Computed values

At the DFT (r2SCAN) level, Ga$_5$AlN$_2$Sb$_4$ (space group C2, no. 5) shows an average distance from the N site to its 4 nearest neighbors of 2.016 angstrom.
At the DFT (r2SCAN) level, In$_3$GaAl$_2$PN$_5$ (space group Cm, no. 8) shows an average distance from the N site to its 4 nearest neighbors of 2.065 angstrom.
At the DFT (r2SCAN) level, In$_4$GaN$_2$As$_3$ (space group Cm, no. 8) shows an average distance from the N site to its 4 nearest neighbors of 2.192 angstrom.
According to hybrid DFT (HSE06), Be2Si2NAs3 (space group C2) has an average distance from the N site to its 4 nearest neighbors of 1.796 angstrom.
According to DFT (r2SCAN), InAl$_5$N$_5$Sb (space group Cm, no. 8) has an average distance from the N site to its 4 nearest neighbors of 2.001 angstrom.
According to hybrid DFT (HSE06), MgSnN$_2$O$_8$ (space group C2/m, no. 12) has an average distance from the N site to its 4 nearest neighbors of 1.369 angstrom.